First-principles data

When AlCl3 adsorbed on a full inhibitor layer of aniline (bound by aniline → C6H6N* + ½ H2; 5.4 per nm²) on Cu(111) (clean surface) (1.48 nm² cell) is calculated with transition-state theory on optB88-vdW//r2SCAN+rVV10 (remark: not checked against measurements; with estimated vibrations), the Arrhenius activation energy of molecular desorption at 250 °C is 0.73 eV, the lg(k_des/s⁻¹), molecular desorption, T = 150 °C is 7.8, the lg(k_des/s⁻¹), molecular desorption, T = 250 °C is 9.5 and the lg(k_des/s⁻¹), molecular desorption, T = 350 °C is 10.6.

We ran transition-state theory on r2SCAN+rVV10 on the reaction C8H20NSi* → CH2* + C7H18NSi* at a full inhibitor layer of butyl(dimethylamino)dimethylsilane (bound by SiMe2(nBu)(NMe2) → SiC8H20N* + ½ H2; 1.9 per nm²) on Ru(0001) (clean surface) (1.57 nm² cell) (remark: this method missed its lab check on layers' densities and losses; with estimated vibrations) and found that its forward activation energy from the Arrhenius equation at 250 °C is 0.25 eV, its log10 A_fwd (pre-exponential in s⁻¹, T = 250 °C) is 12.7, its decadic logarithm of the rate constant for the forward step in s⁻¹ at 250 °C is 10.2 and its log10 of the site-normalised forward rate (s⁻¹) at 250 °C, reverse step neglected is 10.2.

When the reaction Mo(PhEt)2 → C16H19Mo* + H* (by C-H scission; Mo(PhEt)2 = bis(ethylbenzene)molybdenum) at a full inhibitor layer of aniline (bound by aniline → C6H6N* + ½ H2; 2.7 per nm²) on W(110) (clean surface) (1.48 nm² cell, gas at 10 Pa) is calculated with transition-state theory on optB88-vdW//r2SCAN+rVV10 (remark: not checked against measurements; a structure isn't fully relaxed; assumes that the H is carried off; with estimated vibrations), the log10 of the net turnover frequency in s⁻¹ at 150 °C, neglecting competing reactions is -2.4, the log10 of the net turnover frequency in s⁻¹ at 250 °C, neglecting competing reactions is -2.5 and the log10 of the net turnover frequency in s⁻¹ at 350 °C, neglecting competing reactions is -2.6.

We ran rev-vdW-DF2//r2SCAN+rVV10 on the reaction F* + HfCp(NMe2)3 → NMe2* + Hf(C5H5)F(NMe2)2 (HfCp(NMe2)3 = (cyclopentadienyl)tris(dimethylamido)hafnium) on TiN(111):F (one F in each N site of the next layer to grow) (0.93 nm² cell) (remark: not checked against measurements) and found that its reaction energy before product desorption, relative to the separated reactants is 0.01 eV, its reaction energy between isolated reactants and isolated products is 0.58 eV and its byproduct desorption energy, E_des is 0.57 eV.

We ran HSE06-D3(BJ)//r2SCAN+rVV10 on the reaction O-H* + MoF6 → O-MoF5* + HF (with that O pulled off the surface) on surface-hydroxylated (-111)-oriented monoclinic HfO2 carrying 2.3 terminally bound and 2.3 bridged OH per nm² (1.31 nm² cell) (remark: r2SCAN+rVV10 missed its lab check on barriers; a lower path may exist) and found that its energy of the transition state with respect to the separated reactants is -1.83 eV.

When the reaction O-H* + Cu(hfac)2 → O-Cu(hfac)* + Hhfac (Cu(hfac)2 = bis(hexafluoroacetylacetonato)copper) on methylated amorphous SiO2 (a model of SiOCH), with 2.8 Si-CH3 and 1.4 OH per nm² (2.90 nm² cell) is calculated with ωB97M-V//r2SCAN+rVV10 (remark: r2SCAN+rVV10 missed its lab check on barriers; one patch of a glass that a learned potential made; the slab may have a lower form), the Ea from the adsorbed state is 1.26 eV and the energy of the transition state with respect to the separated reactants is -0.08 eV.

When the reaction Hf(NMe2)4 → Hf(NMe2)3* + NMe2* (Hf(NMe2)4 = tetrakis(dimethylamido)hafnium) on Rh(111) (clean surface) (0.99 nm² cell, gas at 10 Pa) is calculated with transition-state theory on rev-vdW-DF2//r2SCAN+rVV10 (remark: this method missed its lab check on sticking probabilities; crowded by its periodic images; its electronic state is in doubt; r2SCAN+rVV10's magnetism here may be an artefact; the product can fall back, so it assumes a further step that takes 1 s; with estimated vibrations), the log10 of the net turnover frequency in s⁻¹ at 150 °C, neglecting competing reactions is -7.6, the log10 of the net turnover frequency in s⁻¹ at 250 °C, neglecting competing reactions is -6.2, the log10 of the net turnover frequency in s⁻¹ at 350 °C, neglecting competing reactions is -5.3 and the log10 of the net turnover frequency in s⁻¹ at 450 °C, neglecting competing reactions is -4.6.

We ran HSE06-D3(BJ)//r2SCAN+rVV10 on the reaction Si-H* + MoCl5 → Si-MoCl4* + HCl on OH/H-terminated Si(100)-(2×1) (one of each per dimer, all OH on the same side of the dimer row) (1.18 nm² cell) (remark: r2SCAN+rVV10 missed its lab check on barriers; a lower path may exist; its electronic state is in doubt) and found that its energy of the transition state with respect to the separated reactants is -0.40 eV.

We ran r2SCAN+rVV10 on the reaction InCp → C5H4In* + H* (by C-H scission; InCp = (cyclopentadienyl)indium) at a full inhibitor layer of aniline (bound by aniline → C6H6N* + ½ H2; 2.6 per nm²) on Mo(110) (clean surface) (1.54 nm² cell) (remark: an unconfirmed saddle; the inhibitors move aside, over an unknown barrier) and found that its length of the reacting C–H bond in the transition-state structure is 1.26 Å, its length of the reacting H–Mo bond in the transition-state structure is 1.92 Å and its length of the reacting C–Mo bond in the transition-state structure is 2.45 Å.

We ran r2SCAN+rVV10 on the reaction Ru(dmpd)* + H2 → RuH* + Hdmpd on amorphous Ta2O5 with 4.7 OH per nm², carrying the product of O-H* + Ru(dmpd)2 → O-Ru(dmpd)* + Hdmpd (1.27 nm² cell) (remark: one patch of a glass that a learned potential made; the precursor's own reaction is doubtful; the reference surface relaxed to a lower form; the saddle covers only part of the step; the slab has a lower form) and found that its Bader net atomic charge of the reacting Ru at the saddle point is 0.98 e.

When the reaction Ru(PhEt)(Et-chd) → Ru(PhEt)* + Et-chd (Ru(PhEt)(Et-chd) = (1-ethyl-1,4-cyclohexadiene)(ethylbenzene)ruthenium) on amorphous Si3N4 with F and NH surface densities of 4.3 and 4.3 nm⁻², respectively (1.16 nm² cell) is calculated with optB88-vdW//r2SCAN+rVV10 (remark: not checked against measurements; its edge-sharing tetrahedra may be unusually reactive; one patch of a glass that a learned potential made; the slab has a lower form), the reaction energy before product desorption, relative to the separated reactants is -0.34 eV, the reaction energy between isolated reactants and isolated products is 0.31 eV and the byproduct desorption energy, E_des is 0.65 eV.

When the reaction O-H* + Ru(tmm)(CO)3 → O-Ru(CO)3(tmm·H)* (Ru(tmm)(CO)3 = tricarbonyl(trimethylenemethane)ruthenium) at a full inhibitor layer of butanethiol (bound by BuSH + OH* → C4H9S* + H2O; 5.7 per nm²), less one molecule per cell, on wz-CoO(0001) with 5.7 bridging OH nm⁻², as a model of the native oxide on cobalt (1.40 nm² cell, gas at 10 Pa) is calculated with transition-state theory on HSE06-D3(BJ)//r2SCAN+rVV10 (remark: not checked against measurements; a higher saddle may lie on the way; from a constrained structure, not a true saddle; other bonds change too; with estimated vibrations), the log10 of the net turnover frequency in s⁻¹ at 150 °C, neglecting competing reactions is -34.9, the log10 of the net turnover frequency in s⁻¹ at 250 °C, neglecting competing reactions is -28.4 and the log10 of the net turnover frequency in s⁻¹ at 350 °C, neglecting competing reactions is -24.0.

We ran transition-state theory on r2SCAN+rVV10 on the reaction butanal → C4H7O* + H* (by C-H scission, on the surface's metal atoms) on bare cubic-phase TaN(100) with a distortion (1.54 nm² cell, gas at 10 Pa) (remark: this method missed its lab check on sticking probabilities; a lower path may exist; a structure isn't fully relaxed; the ideal slab's distortion is peculiar to this cell; with estimated vibrations) and found that its log10 of the back-reaction rate constant in s⁻¹ at 250 °C is 7.3 and its log10 of the reactive sticking probability at 250 °C is 0.0.

When the reaction MoCl5 → MoCl4* + Cl* at a full inhibitor layer of butanethiol (bound by BuSH → C4H9S* + ½ H2; 5.4 per nm²) on Pt(111) (clean surface) (1.67 nm² cell) is calculated with optB88-vdW//r2SCAN+rVV10 (remark: not checked against measurements; the inhibitors move aside, over an unknown barrier), the reaction energy before product desorption, relative to the separated reactants is 1.25 eV.

We ran transition-state theory on rev-vdW-DF2//r2SCAN+rVV10 on the reaction O-H* + MoO2(acac)2 → O-MoO2(acac)* + Hacac (MoO2(acac)2 = bis(acetylacetonato)dioxomolybdenum) on Cu2O(100) with 5.6 bridging OH/nm² (model of native copper oxide) (1.43 nm² cell, gas at 10 Pa) (remark: this method missed its lab check on sticking probabilities; a lower path may exist; a structure isn't fully relaxed; crowded by its periodic images; the saddle covers only part of the step) and found that its log10 of the back-reaction rate constant in s⁻¹ at 250 °C is 9.9.

When the reaction C4H9S* + H2 → BuSH + H* at a full inhibitor layer of butanethiol (bound by BuSH → C4H9S* + H*; 5.1 per nm²) on bare C54-TiSi2(001) slab (1.57 nm² cell, gas at 10 Pa) is calculated with transition-state theory on rev-vdW-DF2//r2SCAN+rVV10 (remark: r2SCAN+rVV10 missed its lab check on layers' densities and losses; the slab has a lower form), the kB T² d ln k_des/dT for the gaseous product at 250 °C is 1.31 eV and the log10 k in s⁻¹ for the product desorption step at 250 °C is 5.4.

We ran transition-state theory on rev-vdW-DF2//r2SCAN+rVV10 on H2 adsorbed on hydroxylated monoclinic ZrO2(-111), with 4.5 bridging OH per nm², carrying the product of O-H* + Ru(cymene)(chd) → O-Ru(cymene)(chd·H)* (1.33 nm² cell, gas at 10 Pa) (remark: not checked against measurements) and found that its lg θeq for molecular adsorption at 250 °C, with no reactions considered is -9.1.

When tetrakis(dimethylamido)hafnium adsorbed on a full inhibitor layer of butanethiol (bound by BuSH + OH* → C4H9S* + H2O; 5.5 per nm²) on (0001) facet of wurtzite-type ZnO bearing 5.6 bridging hydroxyl (OH) groups per square nanometer (1.44 nm² cell) is calculated with HSE06-D3(BJ)//r2SCAN+rVV10 (remark: not checked against measurements; the polar slab has an unscreened field), the adsorption energy for molecular (undissociated) adsorption, negative if favorable is -0.56 eV.

We ran transition-state theory on r2SCAN+rVV10 on the reaction O-[C4H12NSi]* + Ru(EtCp)2 → O-Ru(EtCp)* + [C4H12NSi]EtCp (Ru(EtCp)2 = bis(ethylcyclopentadienyl)ruthenium) at a full inhibitor layer of bis(dimethylamino)dimethylsilane (bound by SiMe2(NMe2)2 + H* → SiC4H12N* + C2H7N; 1.9 per nm²) on disordered RuO2 layer on Ru(0001), with 3.8 OH per nm² (a model of ruthenium's native oxide) (1.57 nm² cell, gas at 10 Pa) (remark: not checked against measurements; from a constrained structure, not a true saddle; one patch of a glass that a learned potential made; with estimated vibrations) and found that its log10(ν / s⁻¹) of the reaction out of the adsorbed state at 250 °C is 13.5 and its log10 of the rate constant from the adsorbed state in s⁻¹ at 250 °C is -36.8.

When the reaction Mo(NMe2)3* + H2 → MoH(NMe2)2* + HNMe2 on amorphous MoO3 with 4.1 OH per nm² (a model of molybdenum's native oxide), carrying the product of O-H* + Mo(NMe2)4 → O-Mo(NMe2)3* + HNMe2 (1.46 nm² cell) is calculated with rev-vdW-DF2//r2SCAN+rVV10 (remark: not checked against measurements; its electronic state is in doubt; one patch of a glass that a learned potential made; the precursor's own reaction is doubtful), the reaction energy before product desorption, relative to the separated reactants is -0.10 eV.

When the reaction Mo(PhEt)(PhEt·H)* + H2 → MoH(PhEt)* + PhEt·H2 on amorphous Al2O3 (7.2 OH per nm²) after chemisorption of Mo(PhEt)2 as O-Mo(PhEt)(PhEt·H)* at O-H* sites, with no ligand released (2.22 nm² cell) is calculated with optB88-vdW//r2SCAN+rVV10 (remark: not checked against measurements; one patch of a glass that a learned potential made; the slab has a lower form), the reaction energy before product desorption, relative to the separated reactants is 0.65 eV, the reaction energy between isolated reactants and isolated products is 2.02 eV and the byproduct desorption energy, E_des is 1.37 eV.